First-principles data

When Zr3Co2Sn3 in P-62m is calculated with PBEsol+DMFT, the maximum dynamically screened moment of a d shell in the paramagnetic state is 0.283 μB, the largest instantaneous d-electron local moment is 1.460 μB and the quasiparticle mass enhancement is 1.280.